Simulation summary

Calculations on triclinic BiUTaO₆ [P1̄] with r²SCAN yield a volume of 13.5 Å³/atom. Calculations on trigonal Li₂HfF₆ [P3̄1m] with HSE06 yield a computed band gap of 9.93 eV. With r²SCAN, we obtain for BaB2O4 [P212121] a computed band gap of 5.53 eV. When BaB2O4 (β, R3c) is measured, the band gap is 6.24 eV (single crystal, 298 K, indirect, optical absorption edge). With r2SCAN+U, we obtain for tetragonal Ba₂FeVO₅ [I4mm] a computed band gap of 0.00 eV. With r2SCAN+rVV10, we obtain for Rb2BeF4 [Pnma] a formation energy of -3.35 eV/atom. With r²SCAN, we obtain for cubic Ba₂TiNbO₆ [Fm3̄m] a density of 6.40 g/cm³, an energy above competing phases of -4 meV/atom, a cohesive energy of 6.50 eV/atom and a states at Fermi level of 0.23 per eV per atom. With r²SCAN, we obtain for cubic RbTaF₆ [Fm3̄m] a volume of 26.3 Å³/atom. With r²SCAN, we obtain for tetragonal BaRu₂Ge₂ [I4/mmm] (NM calculation) a bulk modulus of 65 GPa. Calculations on monoclinic K₂Ta₃Cl₉ [C2/m] with G₀W₀@r2SCAN, before the exciton yield a computed band gap by G0W0, before the exciton of 2.79 eV. With HSE06, we obtain for monoclinic FeVO₄ [Cc] a computed least direct gap of 3.32 eV and a density of 4.47 g/cm³. Measurements on FeVO4 (P-1) find an optical gap of 2.1 eV. Measurements on FeVO4 (phase not stated) find a density of 3.65 g/cm³ (crystalline phase). With r²SCAN, we obtain for tetragonal CuIn₂PN₄ [I4̄] a magnetic moment of 0.00 μB/atom. Calculations on tetragonal Fe₂HF₇ [I4₁md] with r2SCAN+U yield a largest atomic moment of 4.08 μB, a magnetisation of 0.00 T and a lead of parallel spins over the best other order of -88 meV per magnetic atom. With r²SCAN, we obtain for Mg2ReO4 [Imm2] a magnetic moment of 0.00 μB/atom. With r2SCAN+rVV10, we obtain for CuHgAlI6 [C2] a computed band gap of 1.78 eV. With r²SCAN, we obtain for hexagonal NaCdPb [P6̄2m] a magnetic moment of 0.00 μB/atom. Calculations on SbB3S6 [Cc] with r²SCAN yield a formation energy of -0.45 eV/atom.